{"compound": "KLi2(OH)3", "space_group": "Cmcm", "method": "r2SCAN+rVV10", "enthalpy of formation [eV atom⁻¹]": -1.60}
{"compound": "orthorhombic MgMnN2", "space_group": "Pnma, No. 62", "method": "r2SCAN", "enthalpy of formation [eV atom⁻¹]": -0.64}
{"compound": "hexagonal MgTa2N3", "space_group": "P6_3/mcm, No. 193", "method": "r2SCAN", "net magnetization [μB per atom]": 0.00}
{"compound": "hexagonal Ca2CuZn2P3", "space_group": "P6_3/mmc, No. 194", "method": "r2SCAN+rVV10", "net magnetization [μB per atom]": 0.00}
{"compound": "NaLiZnTe2", "space_group": "P3m1", "method": "G0W0 with spin-orbit coupling", "calculated band gap [eV]": 2.18}
{"compound": "monoclinic MnSc2Se2S2", "space_group": "Cm, No. 8", "method": "derived from the RPA on the spins' coupling (on r2SCAN+U's orbitals)", "energy gain of the best antiparallel spin arrangement over parallel alignment in the random phase approximation [meV per magnetic atom]": 7}
{"compound": "tetragonal FeTiSbO6", "space_group": "P4_2nm, No. 102", "method": "DFT (r2SCAN)", "starting DFT (r2SCAN) gap for G0W0 [eV]": 1.64}
{"compound": "(4 0 -1) monoclinic As2TeSe2 surface", "space_group": "C2/m, No. 12", "method": "r2SCAN", "specific surface energy [J m-2]": 0.11}
{"compound": "hexagonal MgMn6Sn6", "space_group": "P6/mmm, No. 191", "method": "r2SCAN", "volumetric mass density [g/cc]": 7.14, "E_hull (compound itself excluded from the hull) [meV atom⁻¹]": 25, "E_coh [eV atom⁻¹]": 3.18, "N(EF) [per eV per atom]": 0.41}
{"compound": "cubic NbV2O7", "space_group": "Pa-3, No. 205", "method": "r2SCAN+U", "V/N [Å^3/atom]": 16.7}
{"compound": "orthorhombic Ho3AlC3", "space_group": "Pmma, No. 51", "method": "r2SCAN", "remark": "4f levels left out", "calculated band gap [eV]": 0.00}
{"compound": "Ga2SiS", "space_group": "I-42d", "method": "r2SCAN", "shear modulus G [GPa]": 41, "E-modulus [GPa]": 102}
{"compound": "orthorhombic ThCoGa4", "space_group": "Cmcm, No. 63", "method": "r2SCAN", "shear modulus G [GPa]": 56.4, "E-modulus [GPa]": 144}
{"compound": "tetragonal Ti2Ni2In", "space_group": "P4_2/mnm, No. 136", "method": "r2SCAN+rVV10", "volumetric mass density [g/cc]": 7.47, "E_hull (compound itself excluded from the hull) [meV atom⁻¹]": -69, "E_coh [eV atom⁻¹]": 4.89, "N(EF) [per eV per atom]": 0.63}
{"compound": "orthorhombic Sr3AlSb3", "space_group": "Cmce, No. 64", "method": "r2SCAN", "net magnetization [μB per atom]": 0.00}
{"compound": "hexagonal Co3Ga", "space_group": "P6_3/mmc, No. 194", "method": "r2SCAN", "volumetric mass density [g/cc]": 8.99, "E_hull (compound itself excluded from the hull) [meV atom⁻¹]": 82, "E_coh [eV atom⁻¹]": 4.27, "N(EF) [per eV per atom]": 1.18}
{"compound": "chalcopyrite-type zinc silicon diphosphide", "expt.": "smallest direct gap = 2.96 eV (298 K)", "method": "HSE06", "calculated direct band gap [eV]": 1.98}
{"compound": "rhombohedral Ca2InSbO6", "space_group": "R3, No. 146", "method": "AFQMC on cohesion (with the RPA's size correction)", "cohesive energy from auxiliary-field quantum Monte Carlo [eV atom⁻¹]": 4.963, "ratio of the correlation contribution to the total cohesive energy [%]": 41}
{"compound": "Fe4AlGe", "space_group": "P3m1", "method": "r2SCAN", "net magnetization [μB per atom]": 0.97}
{"compound": "triclinic Cu4Mo5O17", "space_group": "P-1, No. 2", "method": "r2SCAN+U+rVV10", "calculated direct band gap [eV]": 1.20}
{"compound": "(0 1 0) orthorhombic Y3Rh surface", "space_group": "Pnma, No. 62", "method": "r2SCAN", "work function φ [eV]": 2.86}
{"compound": "ScMn2BC", "space_group": "Cmcm", "method": "r2SCAN", "enthalpy of formation [eV atom⁻¹]": -0.41}
{"compound": "Nb3Co3C", "space_group": "Fd-3m", "method": "r2SCAN", "enthalpy of formation [eV atom⁻¹]": -0.25}
{"compound": "cubic Cd4Se3S", "space_group": "P-43m, No. 215", "method": "G0W0 from HSE06", "lowest direct HSE06+G0W0 bandgap [eV]": 2.07, "minimum direct gap minus fundamental gap (G0W0 on HSE06) [eV]": 0.00}